Task: estimate the HSE06 hybrid DFT result for Co on Ti's site in anatase TiO2 in I41/amd (in its lowest form at each charge) (remark: the supercell may bias an open shell's anisotropy; not checked against measurements).
Answer: slope of the formation energy with tensile biaxial strain in the (001) plane (charge -2, Fermi level at the valence band top) -174 meV/% and slope of the formation energy with tensile strain under uniaxial stress along [100] (charge -2, Fermi level at the valence band top) -69 meV/%

Task: estimate the HSE06 hybrid DFT result for ruthenium incorporated on the zirconium sublattice in monoclinic ZrO2 (ground-state configuration in each charge state) (remark: the supercell may bias an open shell's anisotropy; not checked against measurements).
Answer: slope of the formation energy with tensile biaxial strain in the (001) plane (charge -1, Fermi level at the valence band top) 20 meV/% and slope of the formation energy with tensile strain under uniaxial stress along [100] (charge -1, Fermi level at the valence band top) -37 meV/%

Q: What does HSE06 hybrid DFT give for a defect pair of tin incorporated on the gallium sublattice and interstitial fluorine in Ga1 In1 O4 Zn1 in P2/m (cation-ordered structure, lowest-energy configuration for each charge state) (remark: the supercell may bias an open shell's anisotropy; not checked against measurements)?
A: The slope of the formation energy with tensile biaxial strain in the (001) plane (charge +1, Fermi level at the valence band top) is -148 meV/% and the slope of the formation energy with tensile strain under uniaxial stress along [100] (charge +1, Fermi level at the valence band top) is -54 meV/%.

Q: What does DD-r2SCAN give for a defect pair of nitrogen incorporated on the oxygen sublattice and phosphorus incorporated on the silicon sublattice in quartz (SiO2) in P3_221 (ground-state configuration in each charge state) (remark: the supercell may bias an open shell's anisotropy; not checked against measurements)?
A: The slope of the formation energy with tensile biaxial strain in the (001) plane (charge +1, Fermi level at the valence band top) is 42 meV/%, the slope of the formation energy with tensile strain under uniaxial stress along [100] (charge +1, Fermi level at the valence band top, minimum over orientations) is 4 meV/% and the slope of the formation energy with tensile strain under uniaxial stress along [100] (charge +1, Fermi level at the valence band top, maximum over orientations) is 36 meV/%.

Q: What does r2SCAN meta-GGA give for Al on Hf's site next to N on O's site in HfZrO4 in Pc (an ordered alloy, in its lowest form at each charge) (remark: the supercell may bias an open shell's anisotropy; not checked against measurements)?
A: The slope of the formation energy with tensile biaxial strain in the (001) plane (charge +3, Fermi level at the valence band top) is -84 meV/% and the slope of the formation energy with tensile strain under uniaxial stress along [100] (charge +3, Fermi level at the valence band top) is -66 meV/%.

Task: estimate the r2SCAN meta-GGA result for a defect pair of nitrogen incorporated on the oxygen sublattice and an oxygen monovacancy in rutile SnO2 in P4_2/mnm (ground-state configuration in each charge state) (remark: the supercell may bias an open shell's anisotropy; not checked against measurements).
Answer: slope of the formation energy with tensile biaxial strain in the (001) plane (charge +2, Fermi level at the valence band top) 1 meV/% and slope of the formation energy with tensile strain under uniaxial stress along [100] (charge +2, Fermi level at the valence band top) 0 meV/%

Task: estimate the HSE06 hybrid DFT result for Ru on Hf's site in monoclinic HfO2 in P21/c (in its lowest form at each charge) (remark: the supercell may bias an open shell's anisotropy; not checked against measurements).
Answer: slope of the formation energy with tensile biaxial strain in the (001) plane (charge 0) 106 meV/% and slope of the formation energy with tensile strain under uniaxial stress along [100] (charge 0) 14 meV/%

Q: What does HSEsol give for calcium incorporated on the gallium sublattice in β-Ga2O3 (ground-state configuration in each charge state) (remark: the supercell may bias an open shell's anisotropy; not checked against measurements)?
A: The slope of the formation energy with tensile biaxial strain in the (001) plane (charge +1, Fermi level at the valence band top) is -275 meV/% and the slope of the formation energy with tensile strain under uniaxial stress along [100] (charge +1, Fermi level at the valence band top) is -71 meV/%.

Q: What does HSEsol give for La on Zr's site in ZrSiO4 in I41/amd (in its lowest form at each charge) (remark: the supercell may bias an open shell's anisotropy; not checked against measurements)?
A: The slope of the formation energy with tensile biaxial strain in the (001) plane (charge 0) is -298 meV/%, the slope of the formation energy with tensile strain under uniaxial stress along [100] (charge 0, minimum over orientations) is -157 meV/% and the slope of the formation energy with tensile strain under uniaxial stress along [100] (charge 0, maximum over orientations) is -125 meV/%.

Q: What does HSE06 hybrid DFT give for Ag on Mg's site in MgO in Fm-3m (in its lowest form at each charge) (remark: the supercell may bias an open shell's anisotropy; not checked against measurements)?
A: The slope of the formation energy with tensile biaxial strain in the (001) plane (charge 0, minimum over orientations) is -148 meV/%, the slope of the formation energy with tensile biaxial strain in the (001) plane (charge 0, maximum over orientations) is -30 meV/%, the slope of the formation energy with tensile strain under uniaxial stress along [110] (charge 0, minimum over orientations) is -71 meV/% and the slope of the formation energy with tensile strain under uniaxial stress along [110] (charge 0, maximum over orientations) is -15 meV/%.

Task: estimate the r2SCAN meta-GGA result for a defect pair of carbon incorporated on the nitrogen sublattice and oxygen incorporated on the nitrogen sublattice in β-Si3N4 in P6_3/m (ground-state configuration in each charge state) (remark: the pair may not be bound; the supercell may bias an open shell's anisotropy; not checked against measurements).
Answer: slope of the formation energy with tensile biaxial strain in the (001) plane (charge +1, Fermi level at the valence band top) -46 meV/%, slope of the formation energy with tensile strain under uniaxial stress along [100] (charge +1, Fermi level at the valence band top, minimum over orientations) -29 meV/% and slope of the formation energy with tensile strain under uniaxial stress along [100] (charge +1, Fermi level at the valence band top, maximum over orientations) 6 meV/%

Q: What does r2SCAN meta-GGA give for Ti on Ge's site in rutile GeO2 in P42/mnm (in its lowest form at each charge) (remark: the supercell may bias an open shell's anisotropy; not checked against measurements)?
A: The slope of the formation energy with tensile biaxial strain in the (001) plane (charge -1, Fermi level at the valence band top) is -80 meV/% and the slope of the formation energy with tensile strain under uniaxial stress along [100] (charge -1, Fermi level at the valence band top) is -21 meV/%.

Task: estimate the DD-r2SCAN result for Zn on Si's site in Si2N2O in Cmc21 (in its lowest form at each charge) (remark: the supercell may bias an open shell's anisotropy; not checked against measurements).
Answer: slope of the formation energy with tensile biaxial strain in the (001) plane (charge 0) -137 meV/% and slope of the formation energy with tensile strain under uniaxial stress along [100] (charge 0) -82 meV/%

Q: What does DD-r2SCAN give for a defect pair of an oxygen monovacancy and interstitial hydrogen in Hf1 O4 Si1 in I4_1/amd (ground-state configuration in each charge state) (remark: the supercell may bias an open shell's anisotropy; a doubtful electronic state; not checked against measurements)?
A: The slope of the formation energy with tensile biaxial strain in the (001) plane (charge -2, Fermi level at the valence band top) is 40 meV/%, the slope of the formation energy with tensile strain under uniaxial stress along [100] (charge -2, Fermi level at the valence band top, minimum over orientations) is -25 meV/% and the slope of the formation energy with tensile strain under uniaxial stress along [100] (charge -2, Fermi level at the valence band top, maximum over orientations) is 62 meV/%.

Q: What does HSE06 hybrid DFT give for a defect pair of germanium incorporated on the aluminum sublattice and an oxygen monovacancy in alpha-Al2O3 (ground-state configuration in each charge state) (remark: the supercell may bias an open shell's anisotropy; not checked against measurements)?
A: The slope of the formation energy with tensile biaxial strain in the (001) plane (charge 0) is -124 meV/%, the slope of the formation energy with tensile strain under uniaxial stress along [100] (charge 0, minimum over orientations) is -62 meV/% and the slope of the formation energy with tensile strain under uniaxial stress along [100] (charge 0, maximum over orientations) is -15 meV/%.

Task: estimate the r2SCAN meta-GGA result for a defect pair of a calcium monovacancy and a fluorine monovacancy in alpha-CaF2 (ground-state configuration in each charge state) (remark: the supercell may bias an open shell's anisotropy; not checked against measurements).
Answer: slope of the formation energy with tensile biaxial strain in the (001) plane (charge -2, Fermi level at the valence band top) -137 meV/%, slope of the formation energy with tensile strain under uniaxial stress along [110] (charge -2, Fermi level at the valence band top, minimum over orientations) -39 meV/% and slope of the formation energy with tensile strain under uniaxial stress along [110] (charge -2, Fermi level at the valence band top, maximum over orientations) -34 meV/%

Task: estimate the DD-r2SCAN result for technetium incorporated on the indium sublattice in cubic In2O3 (ground-state configuration in each charge state) (remark: the supercell may bias an open shell's anisotropy; not checked against measurements).
Answer: slope of the formation energy with tensile biaxial strain in the (001) plane (charge +2, Fermi level at the valence band top, minimum over orientations) 34 meV/%, slope of the formation energy with tensile biaxial strain in the (001) plane (charge +2, Fermi level at the valence band top, maximum over orientations) 50 meV/%, slope of the formation energy with tensile strain under uniaxial stress along [110] (charge +2, Fermi level at the valence band top, minimum over orientations) 10 meV/% and slope of the formation energy with tensile strain under uniaxial stress along [110] (charge +2, Fermi level at the valence band top, maximum over orientations) 17 meV/%

Task: estimate the r2SCAN meta-GGA result for Si on Y's site in cubic Y2O3 in Ia-3 (in its lowest form at each charge) (remark: the supercell may bias an open shell's anisotropy; not checked against measurements).
Answer: slope of the formation energy with tensile biaxial strain in the (001) plane (charge +2, Fermi level at the valence band top, minimum over orientations) 51 meV/%, slope of the formation energy with tensile biaxial strain in the (001) plane (charge +2, Fermi level at the valence band top, maximum over orientations) 135 meV/%, slope of the formation energy with tensile strain under uniaxial stress along [110] (charge +2, Fermi level at the valence band top, minimum over orientations) 11 meV/% and slope of the formation energy with tensile strain under uniaxial stress along [110] (charge +2, Fermi level at the valence band top, maximum over orientations) 82 meV/%

Q: What does r2SCAN meta-GGA give for N on O's site next to a vacancy of O in hexagonal La2O3 in P-3m1 (in its lowest form at each charge) (remark: the supercell may bias an open shell's anisotropy; not checked against measurements)?
A: The slope of the formation energy with tensile biaxial strain in the (001) plane (charge 0) is -123 meV/% and the slope of the formation energy with tensile strain under uniaxial stress along [100] (charge 0) is -24 meV/%.